Formula & System & Method & Remark & Distance r(Co–C) to the nearest C (counting atoms neighbouring Co or its initial position) [angstrom] & Co–C stretching force constant for the nearest C among the neighbors of Co and of its initial site [eV/Å²] & Length of each of the 2nd through 3rd shortest Co–C contacts, counting neighbors of Co and of its unrelaxed position [angstrom] & Longitudinal force constant between Co and each of the 2nd to 3rd nearest C atoms neighboring it or its starting site [eV/Å²] & d(Co–Si) for the 3 closest Si neighboring Co or its starting site [angstrom] & k$_{stretch}$(Co–Si) for the 3 nearest Si neighbouring Co or its starting site [eV/Å²] \\
\hline
4H-silicon carbide & point defect Co$_\text{C}$, 4H, C k site, -1 charge state, off-center Co, resembling a vacancy–interstitial pair & GGA-PBEsol & from a small supercell, whose images affect the defect strongly & 2.03 & 8.3 & 2.06 & 6.4 & 2.11 & 11.5 \\